DFT results

Formula, Space group, Case, Theory, Remark, Result
rock-salt yttrium monoselenide(001) slab, -, 11.4 Å film, PBE, -, N(E) within ~0.2 eV of EF 0.489 states/eV per atom
BiTaS4, Cm, -, PBE+D3(BJ), doubtful, N(E) within ~0.2 eV of EF 0.268 states/eV per atom
CoCu₂(0001) slab, No. 164, 19.0 Å film, WC, -, N(E) within ~0.2 eV of EF 0.862 states/eV per atom; spin polarisation near the Fermi level -59.01 %; highest spin magnetic moment among all atomic sites 1.627 μB
cobalt metal (Co), -, "(110) film, about 9 Å thick, with Fe for the outermost Co", LDA, -, N(E) within ~0.2 eV of EF 1.205 states/eV per atom; spin polarisation near the Fermi level -63.69 %; highest spin magnetic moment among all atomic sites 2.756 μB